Sc4RhNi2 (R-3m), neutral Ni interstitial, 28-atom cell | HSE06 hybrid DFT | density of states within about 0.4 eV of the Fermi energy 0.439 states/eV per atom
MgZrPtAg (F-43m), (110) surface, 4.6 Å film | DFT (PBEsol) | density of states within about 0.2 eV of the Fermi energy 0.890 states/eV per atom
Cu2SiSe3 (Cmc2_1) | HSE06 hybrid DFT | computed bandgap 1.78 eV
wolframite-type scandium orthotantalate (P2/c), Ge_{O} center (next to 2 Sc and 1 Ta), 1/16 substitution | HSE06 hybrid DFT | computed largest gap near EF 2.039 eV | computed occupied-unoccupied gap 1.293 eV
Na2CdGeO4 (I-4) | DFT (PBEsol) | formation energy -1.62 eV/atom
Zr4C2SbS (11-20) (P-6m2), 6.8 Å slab | HSE06 hybrid DFT | density of states within about 0.2 eV of the Fermi energy 0.408 states/eV per atom
Ga4Al2As3Sb3 (P3m1), neutral Al vacancy (next to 3 As and 1 Sb), 36-atom cell, from the pure elements | PET-OMat-S (machine-learned potential) | formation energy E_f 2.99 eV
TiTaGe (P31m), neutral v_{Ti} center, 27-atom supercell, referenced to the pure elements | DFT (PBEsol) | formation energy E_f 1.39 eV
Mg6Ag2Ga (P-3m1), neutral Mg vacancy (next to 4 Ag and 10 Mg), 36-atom cell, from the pure elements | rVV10 (remark: doubtful: it includes the strain energy of another functional's geometry) | formation energy E_f 0.17 eV
Ta3V2N5 (P-6m2), neutral Va_{Ta} center (site 1 of 2), simulation box of 40 atoms | DFT (PBEsol) | density of states within about 0.4 eV of the Fermi energy 0.233 states/eV per atom
titanium(II) oxide (TiO) (Pm) | DFT-LDA | density of states within about 0.4 eV of the Fermi energy 0.321 states/eV per atom
VAlO3 (P21/m), (010) surface, 12.2 Å film | DFT (PBEsol) (remark: not the ground state; doubtful: the cell isn't fully relaxed) | net spin moment 0.30 μ_B/atom
double perovskite Sr2ScNbO6 (010) (P2_1/c), 8.5 Å slab | HSE03 | ionisation energy 6.65 eV
YAu4Sn (P4/mmm) | r2SCAN meta-GGA | formation energy -0.47 eV/atom
Ca2Cu3Zn (10-10) (P6_3/mmc), 4.6 Å slab | r2SCAN+rVV10 | work function 2.68 eV
Sc2Ge (100) (P4/nmm), 10.1 Å slab | rev-vdW-DF2 (remark: doubtful: it includes the strain energy of another functional's geometry) | surface energy γ 1.46 J/m2
Ca2RhZn3 (P6_3/mmc) | DFT (PBEsol) | computed bandgap 0.00 eV
Ru4Co5Ir3 (C2) | r2SCAN meta-GGA | density of states within about 0.4 eV of the Fermi energy 1.189 states/eV per atom | mixing enthalpy with respect to Immm RuCo2 and Immm RuIr2 -10.00 meV per atom
zinc(II) oxide (ZnO) (I4/m), (110) surface, 5.8 Å slab | DFT (PBEsol) | surface energy γ 0.52 J/m2
SrMgSn (001) (Pnma), 17.5 Å slab | HSEsol | electron affinity 2.13 eV
Sc3Ru2IrAl3 (P-62m) | r2SCAN meta-GGA | density of states within about 0.2 eV of the Fermi energy 0.667 states/eV per atom
SnZrBr6 (C2/m), 2D form, 1 monolayer | r2SCAN+D3(BJ) | cleaving energy 0.19 J/m2
Al2Te5 (I4/m) | PET-OMat-S (machine-learned potential) | arithmetic mean of the Voigt and Reuss shear moduli 16.26 GPa | Young's modulus (Voigt–Reuss–Hill average) 34.91 GPa | single-crystal elastic constant C11 30.96 GPa | single-crystal elastic constant C12 -7.36 GPa | single-crystal elastic constant C13 9.71 GPa | single-crystal elastic constant C33 54.05 GPa
CoNiCu (P4mm), (110) surface, 3.5 Å film | HSE06 hybrid DFT | computed bandgap 0.00 eV